Formula; Space group; Method; λ at the reflectance dip [nm]; Reflectivity at the dip wavelength [%]
Sc4Pd5Au; C2/m, monoclinic; r²SCAN; 420; 36
Sr2Rh; Fm-3m; r²SCAN; 400; 42
K3Ag2CdCl9; P-3m1, trigonal; r²SCAN+rVV10; 440; 1
TlBi2; P6/mmm; r²SCAN+rVV10; 470; 60
HfRh3Ga2; P-3m1, trigonal; r²SCAN; 470; 39
Ti3SbS8; R-3m, rhombohedral; r²SCAN+rVV10; 420; 23
BaCd2F7; I4/mmm, tetragonal; r²SCAN; 630; 1
Ba4YZn5; P4/mmm, tetragonal; r²SCAN; 570; 50